Simulation summary

HSE06 run on cubic diamond (carbon), substitutional Mg impurity neighboring a substitutional Sn impurity, charge +1, spin 1/2, about Cs symmetry, nucleus: C with 3 C at 1.50 to 1.52 Å and 1 Sn at 1.99 Å, with the most spin, mean of 2 alike finished: isotropic HFCC for ¹³C = 33.7 MHz, axial component b of the carbon-13 hyperfine tensor (A∥ = a + 2b) = 21.6 MHz, integrated spin magnetization in the atom's Voronoi volume = 0.176 electrons, atomic s spin population ρ_s (PAW sphere) = 0.009 electrons, integrated p spin density inside the atomic PAW sphere = 0.117 electrons
r2SCAN+rVV10 run on polar orthorhombic (Pca21) ZrO2 with N on 3.12% of the anion sites and compensating vacancies on 1.56% of the O sites, (001) film at +2% biaxial strain, Zr32O61N2 cell, uniform polarization reversal with the polar and spacer layers swapping roles finished: volume per cation site at the transition state = 35.11 Å³, calculated band gap (at the transition state) = 3.07 eV
RPBE//r2SCAN+rVV10 run on β-phase Si3N4(0001) at coverages of 6.0 NH2 nm⁻² and 6.0 NH nm⁻², reaction N-H* + Y(MeCp)3 → N-Y(MeCp)2* + MeCpH (first ligand exchange), 1.50 nm² surface cell (remark: r2SCAN+rVV10 missed its lab check on barriers) finished: activation energy E_a measured from the adsorbed state = 1.89 eV, TS energy relative to isolated reactants = 2.77 eV, reverse energy barrier from the product state before desorption = 1.06 eV, overall ΔE‡ including the desorption step (greatest rise from any state to any that follows it) = 2.77 eV
DD-r2SCAN run on cubic Y2O3 (Ia-3), Si on Y's site, on the Y site with 6 O neighbours at a mean 2.28 Å, net spin 0 μB at charge +1 and 1 μB at charge 0 (remark: one charge is never the lowest (negative U); the carrier changes its orbital on the way; from an extrapolated curve; such barriers missed their lab check, and real ones can be far lower) finished: classical electron capture barrier at charge +1 from the configuration coordinate diagram = 0.00 eV
r2SCAN run on 4H-silicon carbide (P63mc, no. 186), Si-on-C antisite neighboring a F interstitial, quasi-cubic C site, spin moment 0 μB in charge state +3 and 1 μB in charge state +2 (remark: one charge is never the lowest (negative U); this method missed its lab check) finished: (2+/3+) thermodynamic transition level above the valence band edge = 0.56 eV, (2+/3+) thermodynamic transition level below the conduction band edge = 2.05 eV
PBEsol ΔSCF on r2SCAN+rVV10 geometries run on pristine (110) facet of rutile-type TiO2, F atom (in F4Mo; bonded to Mo; F-Mo 1.91 Å) of reacted MoF6 (split into F4MoO (with O from the slab, on O and Ti) and 2 × F (on Ti)), at a coverage of 0.87/nm² (remark: not checked against measurements; other products may be lower) finished: F 1s XPS chemical shift referenced to the F atom bonded to Mo in the free MoF6 molecule = -4.10 eV
r2SCAN run on amorphous Ga-Zn oxide (Ga:Zn = 2:1), Zn atom (bonded to 4 O; 3.41 Å from the defect) at an O vacancy (charge +2; the missing O was bonded to 2 Ga and 1 Zn; nearest metals Zn at 2.2 Å, Ga at 2.9 Å, Ga at 3.4 Å, Ga at 3.4 Å and Zn at 3.4 Å) (remark: such values missed their lab check; a learned potential made the glass; includes a lasting rearrangement of the glass) finished: ⁶⁷Zn quadrupolar coupling constant C_Q = 22.3 MHz, asymmetry parameter η of the electric field gradient tensor = 0.28
PBEsol on rescaled r2SCAN geometries run on purple plague (Fm-3m, no. 225), free-standing 1.73 nm thick (111) film, 15 atomic layers thick, Al surface and Au subsurface layers on each side, 0.87 Å apart before relaxation (remark: this method missed its lab check on elements' work functions) finished: Φ = 4.47 eV